Li3LuSb2 (space group P-3m1) | r2SCAN meta-GGA | density: 5.89 g/cm³ | energy above competing phases: -8 meV/atom | cohesive energy: 3.27 eV/atom